According to r²SCAN ΔSCF, a Ga atom (neighbours O at 1.79, 1.84, 1.92 and 1.95 Å; nearest metal Zn at 2.73 Å; 2.45 Å from the defect) at interstitial H (charge +1; as a hydroxyl; nearest metals Ga at 2.5 Å, Zn at 2.6 Å, Zn at 2.6 Å, Ga at 2.7 Å and In at 2.7 Å) in amorphous In-Ga-Zn oxide (In:Ga:Zn = 1:1:2) (remark: not checked against measurements; a learned potential made the glass; without the cell's charged background, about 0.2 eV higher per unit of positive charge) has a ΔBE(Ga 2p) relative to the Ga mean in the defect-free film of 0.16 eV. According to HSE06 ΔSCF on r²SCAN geometries, a Ga atom (neighbours O at 1.86, 1.86, 2.10 and 2.12 Å; H at 1.61 Å; nearest metal Zn at 3.09 Å; 1.5 Å from the defect) at an O vacancy holding one H (charge +1; as H on metal; the missing O was bonded to 1 In and 2 Ga; nearest metals Ga at 1.5 Å, Ga at 2.0 Å, In at 2.5 Å, In at 3.2 Å and Ga at 3.6 Å) in a-InGaZnO₄ (cooling rate 3 K/ps) (remark: not checked against measurements; a learned potential made the glass; includes a lasting rearrangement of the glass; without the cell's charged background, about 0.2 eV higher per unit of positive charge) has a ΔBE(Ga 2p) relative to the Ga mean in the defect-free film of 0.45 eV.